Relaxed structures from a DFT study of CH3 adsorbed on Al-terminated D023-ZrAl3(110)

They can include metastable forms and reference structures, such as a clean host or a free molecule. Learned potentials proposed many of the starting structures, and made any amorphous part.

A slab (Al66CH3Zr18), relaxed in rev-vdW-DF2 with the first 48 atoms held:
88
Lattice="12.1265 0 0 -0.2084 12.1247 0 0 0 25" pbc="T T F"
Al 6.063 0 6
Al 0.993 1.01 6
Al 8.05 2.021 6
Al 2.979 3.031 6
Al 10.036 4.042 6
Al 4.966 5.052 6
Al -0.104 6.062 6
Al 6.952 7.073 6
Al 1.882 8.083 6
Al 8.938 9.094 6
Al 3.869 10.104 6
Al 10.925 11.114 6
Al 3.529 0.505 7.417
Zr 10.662 1.439 7.417
Zr 5.437 2.602 7.417
Al 0.444 3.537 7.417
Al 7.502 4.546 7.417
Zr 2.508 5.481 7.417
Zr 9.41 6.644 7.417
Al 4.416 7.579 7.417
Al 11.474 8.588 7.417
Zr 6.481 9.523 7.417
Zr 1.256 10.685 7.417
Al 8.389 11.62 7.417
Al 6.063 0 8.834
Al 0.993 1.01 8.834
Al 8.05 2.021 8.834
Al 2.979 3.031 8.834
Al 10.036 4.042 8.834
Al 4.966 5.052 8.834
Al -0.104 6.062 8.834
Al 6.952 7.073 8.834
Al 1.882 8.083 8.834
Al 8.938 9.094 8.834
Al 3.869 10.104 8.834
Al 10.925 11.114 8.834
Zr 3.451 0.581 10.25
Al 10.584 1.516 10.25
Al 5.515 2.525 10.25
Zr 0.522 3.46 10.25
Zr 7.423 4.623 10.25
Al 2.43 5.558 10.25
Al 9.488 6.567 10.25
Zr 4.495 7.502 10.25
Zr 11.396 8.665 10.25
Al 6.403 9.599 10.25
Al 1.334 10.608 10.25
Zr 8.467 11.543 10.25
Al 8.046 2.02 11.584
Al 10.035 4.044 11.585
Al 12.016 6.063 11.588
Al 1.882 8.079 11.584
Al 3.871 10.103 11.585
Al 5.855 12.118 11.588
Al 1.013 1.031 11.722
Al 2.966 3.018 11.72
Al 4.976 5.062 11.719
Al 6.941 7.062 11.713
Al 8.959 9.115 11.743
Al 10.932 11.122 11.677
Zr 10.649 1.461 13.041
Zr 5.443 2.584 13.047
Zr 2.49 5.487 13.047
Zr 9.402 6.638 13.048
Zr 6.476 9.515 13.048
Zr 1.277 10.673 13.041
Al 3.473 0.56 13.421
Al 0.5 3.482 13.421
Al 7.434 4.597 13.406
Al 4.469 7.512 13.406
Al 11.364 8.678 13.418
Al 8.481 11.512 13.418
Al 8.045 2.013 14.232
Al 10.028 4.057 14.234
Al 12.003 6.08 14.238
Al 1.874 8.079 14.232
Al 3.884 10.097 14.234
Al 5.872 12.106 14.238
Al 1.011 1.029 14.538
Al 2.966 3.018 14.535
Al 4.968 5.054 14.525
Al 6.923 7.044 14.512
Al 10.982 11.173 14.454
Al 8.913 9.067 14.799
C 9.206 9.367 16.76
H 10.244 9.157 17.064
H 8.956 10.396 17.065
H 8.549 8.684 17.324

A slab (Al66CH3Zr18), relaxed in rev-vdW-DF2 with the first 48 atoms held:
88
Lattice="12.1265 0 0 -0.2084 12.1247 0 0 0 25" pbc="T T F"
Al 6.063 0 6
Al 0.993 1.01 6
Al 8.05 2.021 6
Al 2.979 3.031 6
Al 10.036 4.042 6
Al 4.966 5.052 6
Al -0.104 6.062 6
Al 6.952 7.073 6
Al 1.882 8.083 6
Al 8.938 9.094 6
Al 3.869 10.104 6
Al 10.925 11.114 6
Al 3.529 0.505 7.417
Zr 10.662 1.439 7.417
Zr 5.437 2.602 7.417
Al 0.444 3.537 7.417
Al 7.502 4.546 7.417
Zr 2.508 5.481 7.417
Zr 9.41 6.644 7.417
Al 4.416 7.579 7.417
Al 11.474 8.588 7.417
Zr 6.481 9.523 7.417
Zr 1.256 10.685 7.417
Al 8.389 11.62 7.417
Al 6.063 0 8.834
Al 0.993 1.01 8.834
Al 8.05 2.021 8.834
Al 2.979 3.031 8.834
Al 10.036 4.042 8.834
Al 4.966 5.052 8.834
Al -0.104 6.062 8.834
Al 6.952 7.073 8.834
Al 1.882 8.083 8.834
Al 8.938 9.094 8.834
Al 3.869 10.104 8.834
Al 10.925 11.114 8.834
Zr 3.451 0.581 10.25
Al 10.584 1.516 10.25
Al 5.515 2.525 10.25
Zr 0.522 3.46 10.25
Zr 7.423 4.623 10.25
Al 2.43 5.558 10.25
Al 9.488 6.567 10.25
Zr 4.495 7.502 10.25
Zr 11.396 8.665 10.25
Al 6.403 9.599 10.25
Al 1.334 10.608 10.25
Zr 8.467 11.543 10.25
Al 6.062 -0.001 11.585
Al 8.047 2.021 11.591
Al 10.031 4.04 11.59
Al -0.105 6.062 11.585
Al 1.882 8.08 11.59
Al 3.868 10.099 11.59
Al 1.006 1.024 11.723
Al 2.971 3.022 11.726
Al 4.988 5.074 11.721
Al 6.945 7.065 11.678
Al 8.951 9.106 11.73
Al 10.911 11.101 11.722
Zr 5.444 2.599 13.049
Zr 2.505 5.488 13.049
Zr 10.649 1.448 13.056
Zr 9.41 6.629 13.053
Zr 6.467 9.522 13.053
Zr 1.265 10.672 13.056
Al 7.442 4.595 13.306
Al 4.469 7.518 13.31
Al 3.467 0.567 13.42
Al 0.508 3.475 13.42
Al 11.409 8.643 13.423
Al 8.447 11.556 13.423
Al 6.061 0.001 14.229
Al 8.041 2.021 14.246
Al 10.038 4.039 14.246
Al -0.102 6.059 14.229
Al 1.884 8.075 14.246
Al 3.867 10.104 14.246
Al 1.003 1.02 14.537
Al 2.979 3.031 14.55
Al 6.95 7.069 14.503
Al 10.912 11.101 14.536
Al 4.982 5.064 14.599
Al 8.937 9.092 14.554
C 5.839 5.923 16.322
H 6.55 6.752 16.558
H 6.287 5.051 16.826
H 4.926 6.241 16.852

A slab (Al66CH3Zr18), relaxed in rev-vdW-DF2 with the first 48 atoms held:
88
Lattice="12.1265 0 0 -0.2084 12.1247 0 0 0 25" pbc="T T F"
Al 6.063 0 6
Al 0.993 1.01 6
Al 8.05 2.021 6
Al 2.979 3.031 6
Al 10.036 4.042 6
Al 4.966 5.052 6
Al -0.104 6.062 6
Al 6.952 7.073 6
Al 1.882 8.083 6
Al 8.938 9.094 6
Al 3.869 10.104 6
Al 10.925 11.114 6
Al 3.529 0.505 7.417
Zr 10.662 1.439 7.417
Zr 5.437 2.602 7.417
Al 0.444 3.537 7.417
Al 7.502 4.546 7.417
Zr 2.508 5.481 7.417
Zr 9.41 6.644 7.417
Al 4.416 7.579 7.417
Al 11.474 8.588 7.417
Zr 6.481 9.523 7.417
Zr 1.256 10.685 7.417
Al 8.389 11.62 7.417
Al 6.063 0 8.834
Al 0.993 1.01 8.834
Al 8.05 2.021 8.834
Al 2.979 3.031 8.834
Al 10.036 4.042 8.834
Al 4.966 5.052 8.834
Al -0.104 6.062 8.834
Al 6.952 7.073 8.834
Al 1.882 8.083 8.834
Al 8.938 9.094 8.834
Al 3.869 10.104 8.834
Al 10.925 11.114 8.834
Zr 3.451 0.581 10.25
Al 10.584 1.516 10.25
Al 5.515 2.525 10.25
Zr 0.522 3.46 10.25
Zr 7.423 4.623 10.25
Al 2.43 5.558 10.25
Al 9.488 6.567 10.25
Zr 4.495 7.502 10.25
Zr 11.396 8.665 10.25
Al 6.403 9.599 10.25
Al 1.334 10.608 10.25
Zr 8.467 11.543 10.25
Al 6.062 0.003 11.585
Al 8.043 2.021 11.588
Al 10.035 4.037 11.584
Al -0.102 6.061 11.585
Al 1.882 8.077 11.588
Al 3.864 10.103 11.584
Al 1.003 1.021 11.72
Al 2.969 3.02 11.713
Al 4.987 5.073 11.743
Al 6.96 7.08 11.677
Al 8.958 9.114 11.722
Al 10.912 11.101 11.72
Zr 10.644 1.445 13.047
Zr 5.429 2.596 13.047
Zr 2.503 5.473 13.048
Zr 9.431 6.631 13.041
Zr 6.468 9.543 13.041
Zr 1.262 10.667 13.047
Al 3.461 0.556 13.406
Al 0.496 3.47 13.406
Al 7.392 4.636 13.415
Al 4.509 7.47 13.419
Al 11.418 8.643 13.421
Al 8.445 11.565 13.421
Al 6.055 0.016 14.234
Al 8.031 2.039 14.238
Al 10.028 4.037 14.232
Al -0.088 6.055 14.234
Al 1.9 8.065 14.238
Al 3.864 10.095 14.232
Al 0.995 1.013 14.526
Al 2.951 3.002 14.512
Al 7.01 7.131 14.454
Al 8.957 9.112 14.538
Al 10.911 11.101 14.535
Al 4.941 5.024 14.798
C 5.244 5.319 16.759
H 6.294 5.159 17.051
H 4.947 6.331 17.075
H 4.629 4.598 17.322

A slab (Al66CH3Zr18), relaxed in rev-vdW-DF2 with the first 48 atoms held:
88
Lattice="12.1265 0 0 -0.2084 12.1247 0 0 0 25" pbc="T T F"
Al 6.063 0 6
Al 0.993 1.01 6
Al 8.05 2.021 6
Al 2.979 3.031 6
Al 10.036 4.042 6
Al 4.966 5.052 6
Al -0.104 6.062 6
Al 6.952 7.073 6
Al 1.882 8.083 6
Al 8.938 9.094 6
Al 3.869 10.104 6
Al 10.925 11.114 6
Al 3.529 0.505 7.417
Zr 10.662 1.439 7.417
Zr 5.437 2.602 7.417
Al 0.444 3.537 7.417
Al 7.502 4.546 7.417
Zr 2.508 5.481 7.417
Zr 9.41 6.644 7.417
Al 4.416 7.579 7.417
Al 11.474 8.588 7.417
Zr 6.481 9.523 7.417
Zr 1.256 10.685 7.417
Al 8.389 11.62 7.417
Al 6.063 0 8.834
Al 0.993 1.01 8.834
Al 8.05 2.021 8.834
Al 2.979 3.031 8.834
Al 10.036 4.042 8.834
Al 4.966 5.052 8.834
Al -0.104 6.062 8.834
Al 6.952 7.073 8.834
Al 1.882 8.083 8.834
Al 8.938 9.094 8.834
Al 3.869 10.104 8.834
Al 10.925 11.114 8.834
Zr 3.451 0.581 10.25
Al 10.584 1.516 10.25
Al 5.515 2.525 10.25
Zr 0.522 3.46 10.25
Zr 7.423 4.623 10.25
Al 2.43 5.558 10.25
Al 9.488 6.567 10.25
Zr 4.495 7.502 10.25
Zr 11.396 8.665 10.25
Al 6.403 9.599 10.25
Al 1.334 10.608 10.25
Zr 8.467 11.543 10.25
Al 8.048 2.021 11.558
Al -0.102 6.062 11.559
Al 1.883 8.086 11.583
Al 3.868 10.104 11.584
Al 5.854 12.122 11.583
Al 1.001 1.027 11.718
Al 2.963 3.019 11.717
Al 10.037 4.042 11.694
Al 4.982 5.064 11.717
Al 6.945 7.056 11.719
Al 8.95 9.104 11.713
Al 10.914 11.103 11.713
Zr 10.643 1.432 13.036
Zr 5.439 2.592 13.043
Zr 2.506 5.49 13.043
Zr 9.429 6.649 13.037
Zr 6.471 9.524 13.046
Zr 1.265 10.684 13.046
Al 3.455 0.572 13.428
Al 0.447 3.505 13.396
Al 7.499 4.577 13.405
Al 4.49 7.512 13.427
Al 11.413 8.666 13.415
Al 8.451 11.54 13.416
Al 8.036 1.987 14.191
Al -0.091 6.096 14.194
Al 1.89 8.088 14.23
Al 3.868 10.104 14.233
Al 5.847 12.12 14.23
Al 0.978 1.047 14.534
Al 2.951 3.029 14.53
Al 4.993 5.054 14.53
Al 6.966 7.039 14.533
Al 8.949 9.089 14.536
Al 10.914 11.118 14.536
Al 10.037 4.035 14.585
C 10.08 4.062 16.588
H 11.125 4.054 16.942
H 9.575 3.188 17.027
H 9.598 4.975 16.973
